DFT results

With HISS, we obtain for a neutral In-on-Au antisite in AuCuIn2Sn4 [P3m1] (32-atom cell) (remark: doubtful: the cell, or its vacuum, may be too small for this result) a density of electronic states g(E) within roughly 0.4 eV on either side of the Fermi level of 0.357 states/eV per atom.